DFT results

Task: estimate the RPBE//rev-vdW-DF2 result for the surface reaction HCHO_ads → HCO_ads + H_ads on Mo(110) with 10.7 × 10¹⁴ cm⁻² of preadsorbed F (A = 1.12 nm²) (remark: the layer rearranges into a higher form than its reference, and a lower one may exist; the layer has a lower arrangement that the search missed).
Answer: intrinsic activation energy of the surface step, from the adsorbed reactant 0.49 eV and Ea,rev (from separately adsorbed products) 0.94 eV

Task: estimate the RPBE//rev-vdW-DF2 result for the reaction CH3OH* → CH3O* + H* on Ir(211) precovered with 1.6 hfac per nm² (1.82 nm² cell, hfac: hexafluoroacetylacetonate).
Answer: intrinsic activation energy of the surface step, from the adsorbed reactant 0.82 eV and Ea,rev (from separately adsorbed products) 1.21 eV

Task: estimate the r2SCAN+rVV10//rev-vdW-DF2 result for the reaction HCOOH* → COOH* + H* on Rh(211) precovered with 9.4 CO per nm² (1.07 nm² cell) (remark: the same calculation in rev-vdW-DF2 missed its lab check on clean surfaces' barriers; the barrier may be too high, as the path starts above the reactants' lowest state; the slab's lower magnetic state isn't used).
Answer: intrinsic activation energy of the surface step, from the adsorbed reactant 0.97 eV and coverage-induced shift of the transition-state energy from its clean-surface value, both relative to the gas phase 1.07 eV

Task: estimate the optB88-vdW//rev-vdW-DF2 result for the dissociation of adsorbed HCOOH into adsorbed COOH and H on CO-precovered Ru(10-15) (8.9 CO per nm²) (A = 1.35 nm²) (remark: the same calculation in rev-vdW-DF2 missed its lab check on clean surfaces' barriers; the layer rearranges into a higher form than its reference, and a lower one may exist; the barrier may be too high, as the path starts above the reactants' lowest state; the search may have missed a lower arrangement of the layer).
Answer: intrinsic activation energy of the surface step, from the adsorbed reactant 0.62 eV and Ea,rev (from separately adsorbed products) 0.68 eV